## H-covered Si(111), reaction PH3(g) + H* → PH2* + H2(g) (exchange with a surface group; the two bonds swap partners) at a surface Si atom, 1.15 nm² cell
r2SCAN+rVV10 results
transition-state interatomic distance of the P–Si bond made in the reaction: 2.47 Å
transition-state interatomic distance of the H–H bond made in the reaction: 1.14 Å
TS bond length of the P–H bond that is cleaved: 1.57 Å
TS bond length of the Si–H bond that is cleaved: 1.79 Å
lower bound on the imaginary vibrational wavenumber of the transition state: 1383 cm⁻¹